transition-state theory on r²SCAN+rVV10 (no better than guessing on published processes) gives the initial uptake of tetrakis(dimethylamido)hafnium after the inhibitor N,N-dimethylaniline (100 Pa; a layer with a one-molecule gap in each cell wherever it stays) on bare W(110) versus amorphous Si3N4 with 4.3 NH2 and 4.3 NH per nm² (precursor at 10 Pa) (remark: this method missed its lab check on sticking probabilities; first steps on ideal surfaces, not a film's selectivity; one patch of a glass that a learned potential made; the slab has a lower form; this approach missed its lab check on selectivity; uptake on W(110) is rough) a log10 of the uptake rate on W(110) over that on Si3N4 (150 °C) of 0.7, a log10 of the uptake rate on W(110) over that on Si3N4 (250 °C) of 0.7 and a log10 of the uptake rate on W(110) over that on Si3N4 (350 °C) of 0.5.